Computed values

Formula	System	Theory	Result
adsorbate-free Mo(110)	O atom (bonded to C and Hf, and to Mo of the surface; one of 3 alike) of intact adsorbed Hf(OMe)4, coverage = 0.89/nm2	r²SCAN+rVV10	oxygen–carbon bond length 1.42 angstrom; oxygen–hafnium bond length 2.12 angstrom; O(adsorbate)-Mo(surface) bond distance 2.11 angstrom; perpendicular height above the outermost heavy atom of the adsorbate-free substrate 2.3 angstrom
(101) face of alpha-cristobalite SiO2 carrying 4.9 hydroxyls per square nanometre as single silanols	O atom (bonded to C and Ta; one of 5 alike) of intact adsorbed Ta(OEt)5, coverage = 0.61/nm2	r²SCAN+rVV10	oxygen–carbon bond length 1.41 angstrom; oxygen–tantalum bond length 1.90 angstrom; perpendicular height above the outermost heavy atom of the adsorbate-free substrate 2.2 angstrom